Calculated properties

Task: estimate the r2SCAN+rVV10 result for BaLi2GeTeSe3 (#8).
Answer: lithium electric field gradient (Vzz) 0.151 ×10²¹ V/m², lithium electric field gradient (EFG) asymmetry parameter 0.17, magnitude of CQ(Li) 0.146 MHz, max. NQR freq. (Li) 0.073 MHz, barium electric field gradient (Vzz) -2.28 ×10²¹ V/m² and barium electric field gradient (EFG) asymmetry parameter 0.47

Q: What does r2SCAN+rVV10 give for Au2Cs2GeS4 (#70)?
A: The cesium electric field gradient (Vzz) is -4.21 ×10²¹ V/m², the cesium electric field gradient (EFG) asymmetry parameter is 0.47, the magnitude of CQ(Cs) is 0.349 MHz, the max. NQR freq. (Cs) is 0.073 MHz, the germanium electric field gradient (Vzz) is 1.26 ×10²¹ V/m² and the germanium electric field gradient (EFG) asymmetry parameter is 0.20.

Q: What does r2SCAN+rVV10 give for C7H6CuIN4 (P-1)?
A: The copper electric field gradient (Vzz) is -7.50 ×10²¹ V/m², the copper electric field gradient (EFG) asymmetry parameter is 0.50, the magnitude of CQ(Cu) is 39.9 MHz, the max. NQR freq. (Cu) is 20.8 MHz, the iodine electric field gradient (Vzz) is 26.2 ×10²¹ V/m² and the iodine electric field gradient (EFG) asymmetry parameter is 0.40.

Q: What does r2SCAN+U+rVV10 give for WTl2KCl8 (#10)?
A: The potassium electric field gradient (Vzz) is -1.57 ×10²¹ V/m², the potassium electric field gradient (EFG) asymmetry parameter is 0.86, the magnitude of CQ(K) is 2.29 MHz, the max. NQR freq. (K) is 1.28 MHz, the thallium electric field gradient (Vzz) is 18.1 ×10²¹ V/m² and the thallium electric field gradient (EFG) asymmetry parameter is 0.64.

Q: What does r2SCAN give for GaGeF5 (#71)?
A: The gallium electric field gradient (Vzz) is -3.38 ×10²¹ V/m², the gallium electric field gradient (EFG) asymmetry parameter is 0.99, the magnitude of CQ(Ga) is 14.0 MHz, the max. NQR freq. (Ga) is 8.04 MHz, the germanium electric field gradient (Vzz) is -5.52 ×10²¹ V/m² and the germanium electric field gradient (EFG) asymmetry parameter is 0.76.

Q: What does r2SCAN+U give for Cu2Na2Si4O11 (#2)?
A: The sodium electric field gradient (Vzz) is -1.22 ×10²¹ V/m², the sodium electric field gradient (EFG) asymmetry parameter is 0.93, the magnitude of CQ(Na) is 3.06 MHz, the max. NQR freq. (Na) is 1.74 MHz, the copper electric field gradient (Vzz) is -15.2 ×10²¹ V/m² and the copper electric field gradient (EFG) asymmetry parameter is 0.24.

Q: What does r2SCAN give for CsLuNb6Cl18 (P-31c)?
A: The cesium electric field gradient (Vzz) is 3.43 ×10²¹ V/m², the cesium electric field gradient (EFG) asymmetry parameter is 0.00, the magnitude of CQ(Cs) is 0.284 MHz, the max. NQR freq. (Cs) is 0.061 MHz, the lutetium electric field gradient (Vzz) is -2.15 ×10²¹ V/m² and the lutetium electric field gradient (EFG) asymmetry parameter is 0.00.

Q: What does r2SCAN give for YbRhIn5 (P4/mmm)?
A: The rhodium electric field gradient (Vzz) is -0.83 ×10²¹ V/m² and the rhodium electric field gradient (EFG) asymmetry parameter is 0.00.

Task: estimate the r2SCAN+rVV10 result for C3H8BrNPd (#14).
Answer: nitrogen electric field gradient (Vzz) -4.39 ×10²¹ V/m², nitrogen electric field gradient (EFG) asymmetry parameter 0.03, magnitude of CQ(N) 2.17 MHz, max. NQR freq. (N) 1.64 MHz, bromine electric field gradient (Vzz) 22.8 ×10²¹ V/m² and bromine electric field gradient (EFG) asymmetry parameter 0.15

Q: What does r2SCAN give for ReRa2KO6 (#14)?
A: The rhenium electric field gradient (Vzz) is 1.70 ×10²¹ V/m², the rhenium electric field gradient (EFG) asymmetry parameter is 0.76, the magnitude of CQ(Re) is 79.9 MHz and the max. NQR freq. (Re) is 22.0 MHz.

Q: What does r2SCAN give for Rh7La3P2 (#65)?
A: The phosphorus electric field gradient (Vzz) is -0.90 ×10²¹ V/m² and the phosphorus electric field gradient (EFG) asymmetry parameter is 0.41.

Q: What does r2SCAN+rVV10 give for InAtBr2 (#12)?
A: The indium electric field gradient (Vzz) is 1.68 ×10²¹ V/m², the indium electric field gradient (EFG) asymmetry parameter is 0.01, the magnitude of CQ(In) is 31.3 MHz, the max. NQR freq. (In) is 5.22 MHz, the astatine electric field gradient (Vzz) is -109 ×10²¹ V/m² and the astatine electric field gradient (EFG) asymmetry parameter is 0.24.